Simulation summary

trigonal Te (P3121), S on Te's site
functional: r²SCAN+rVV10
net atomic charge of S from Bader analysis, defect charge state 0: -0.56 e